Simulation summary

DD-PBE0 on HSE06 geometries predicts that Ga on N's site in wurtzite GaN (space group P63mc) (charge +3, spin 1/2, about Cs symmetry, nucleus: Ga with 3 N at 1.88 to 1.93 Å and 1 Ga at 2.38 Å, 2.38 Å from the atom with the most spin) (remark: this charge is never the stable one; the isotropic part lacks core polarization) has an isotropic hf interaction constant a of ⁶⁹Ga of 105 MHz and an anisotropic part (A∥ − a_iso)/2 of the ⁶⁹Ga hyperfine interaction of 44.6 MHz.
hybrid DFT (HSE06) predicts that Zn substituting for Ga (Zn(Ga)) in monoclinic gallium(III) oxide (charge +1, spin 1, on the Ga site with 4 O at a mean 1.84 Å, about Cs symmetry, nucleus: Ga with 4 O at 1.82 to 1.87 Å, 3.23 Å from the atom with the most spin) (remark: the isotropic part lacks core polarization) has an isotropic hf interaction constant a of ⁶⁹Ga of -29.8 MHz and an anisotropic part (A∥ − a_iso)/2 of the ⁶⁹Ga hyperfine interaction of 0.46 MHz.
hybrid DFT (HSE06) predicts that Zn on the In site (Zn(In)) in InGaZnO4 (IGZO) (space group No. 10) (Ga and Zn ordered in rows, charge +1, spin 1, on the In site with 6 O at a mean 2.19 Å, about Cs symmetry, nucleus: Ga with 5 O at 1.87 to 2.16 Å, 3.92 Å from the atom with the most spin) (remark: the isotropic part lacks core polarization) has an isotropic hf interaction constant a of ⁶⁹Ga of -10.8 MHz and an anisotropic part (A∥ − a_iso)/2 of the ⁶⁹Ga hyperfine interaction of -0.21 MHz.